Simulation summary

tetragonal HfAl2BaO6 (P4/mmm, no. 123); MS2 (remark: doubtful: it includes the strain energy of another functional's geometry); formation enthalpy: -2.90 eV/atom